We ran PBE on Mn2Fe3Pt4Ni3 (Amm2) (+1.5% uniaxial strain along [001]) and found that its lattice constant a is 3.662 Å, its lattice constant b is 16.15 Å, its lattice constant c is 5.451 Å, its density is 12.71 g/cm³, its mean distance to the nearest neighbour is 2.619 Å and its shortest distance from Pt to its first shell of neighbours is 2.627 Å.